Computed values

Sr on Hf's site in HfO2 [Pca21] (charge -1, spin 1/2, about C1 symmetry) was studied in HSE06 (remark: this charge is never the stable one; the electron may be partly the host's own), where its sum of Hf atomic spin populations equals -0.02 electrons, its sum of O atomic spin populations equals 1.00 electrons and its sum of Sr atomic spin populations equals 0.02 electrons.